[r2SCAN] Co6Hf2B in P4/mmm, neutral antisite hafnium on the cobalt sublattice (Hf_Co) (13-fold site), 36 atoms per supercell: DOS near EF (about ±0.4 eV) = 0.517 states/eV per atom, spin polarisation in the vicinity of the Fermi level = -34.61 %, net spin magnetic moment per cell = 10.72 Bohr magnetons, maximum site-projected spin moment = 1.221 Bohr magnetons